With r2SCAN, we obtain for an O atom (bonded to 1 In, 1 Ga and 1 Zn; 2.78 Å from the defect) at an O vacancy holding one H (charge +1; as H on metal; the missing O was bonded to 1 In and 2 Ga; nearest metals Ga at 1.8 Å, In at 1.9 Å, Ga at 2.8 Å, Ga at 3.3 Å and Ga at 3.4 Å) in amorphous 2:3:1 indium-gallium-zinc oxide (remark: such values missed their lab check; a learned potential made the glass) a ¹⁷O quadrupole coupling constant (C_Q) of 5.48 MHz and an electric-field-gradient (EFG) asymmetry η of 0.63.
With r2SCAN, we obtain for P on a Si site at the Si-terminated NiSi₂(111)/O-terminated α-quartz SiO₂(0001) coincidence interface (substituting on the most compressed Si site, one solute atom per 0.88 nm², matched at 7:4 surface cells, rotated by 19.1°, SiO2 strained by 2.4% and 2.4%) (remark: not checked against measurements; an idealized interface, with no sites tried inside the SiO2; the partner has distorted) a segregation energy relative to a substitutional site in bulk NiSi₂ (negative = favorable segregation) of 1.19 eV.